Calculated properties

* orthorhombic LaNi2Ge in Cmcm, +1.6% (001) biaxial strain: HSE density of states N(E) averaged over approximately EF ± 0.2 eV 0.511 states/eV per atom
* Ba2ScN4 in I4/mmm: r²SCAN density of states N(E) averaged over approximately EF ± 0.2 eV 1.018 states/eV per atom
* cubic iron platinum in Pm-3m: WC (remark: not the ground state) density of states N(E) averaged over approximately EF ± 0.2 eV 1.363 states/eV per atom, ⟨vF⟩ 3.230 10⁵ m/s, DOS spin polarization near EF -80.54 %, highest spin moment of any atom 2.964 μ_B [lab value: FePt (chemically ordered): ordered moment 2.8 μB (for Fe, neutron diffraction)]
* rhombohedral Zr4N3 in R3m: WC (remark: doubtful: the average over energy may be far from the value at the Fermi level itself, and can even change the other way) density of states N(E) averaged over approximately EF ± 0.2 eV 0.642 states/eV per atom
* Ca2MgAg4Al3 in P-4m2, on the lattice of Ca2MgAg4Ga3: HSE density of states N(E) averaged over approximately EF ± 0.2 eV 0.379 states/eV per atom
* orthorhombic NiAuIn in Imma, -0.8% [010] uniaxial strain: GGA-PBEsol density of states N(E) averaged over approximately EF ± 0.2 eV 0.481 states/eV per atom, ΔE vs. the undeformed cell 0.299 meV atom⁻¹, applied uniaxial stress (σ > 0 for tension) -0.536 GPa
* rhombohedral AgCu in R-3m, +1.5% [0001] uniaxial strain: SCAN+rVV10 density of states N(E) averaged over approximately EF ± 0.2 eV 0.271 states/eV per atom, ⟨vF⟩ 12.83 10⁵ m/s, ΔE vs. the undeformed cell 1.770 meV atom⁻¹, applied uniaxial stress (σ > 0 for tension) 3.289 GPa
* tetragonal LuPb in I4_1/amd: rMS-RPBEl density of states N(E) averaged over approximately EF ± 0.2 eV 0.358 states/eV per atom, ⟨vF⟩ 5.480 10⁵ m/s
* cubic Pd2MnGa in Fm-3m, P = 10 GPa: WC density of states N(E) averaged over approximately EF ± 0.2 eV 0.450 states/eV per atom, ⟨vF⟩ 6.809 10⁵ m/s, DOS spin polarization near EF -19.12 %, highest spin moment of any atom 4.047 μ_B
* hexagonal Hf6CoGa2 in P-62m, P = 16 GPa: r²SCAN density of states N(E) averaged over approximately EF ± 0.2 eV 0.944 states/eV per atom
* orthorhombic palladium diselenide in Pnnm: optB88-vdW density of states N(E) averaged over approximately EF ± 0.2 eV 0.556 states/eV per atom
* Pd6NiBi in P4/mmm, -1% uniaxial strain along [001]: DFT-LDA density of states N(E) averaged over approximately EF ± 0.2 eV 1.420 states/eV per atom, DOS spin polarization near EF -32.13 %, highest spin moment of any atom 0.482 μ_B, magnetocrystalline anisotropy energy E_MCA (positive favors an easy axis) -0.042 meV atom⁻¹, Ku -0.455 MJ/m³, μ_orb of the most magnetic element 0.064 μ_B